Compound & Symmetry & Case & Method & Remark & ΔEf [eV/atom] \\
\hline
GeSi3O8 & P321, No. 150 & P321 site ordering, fraction of unlike pairs = 12% & PBE+D3 & doubtful: it includes the strain energy of another functional's geometry & -2.35 \\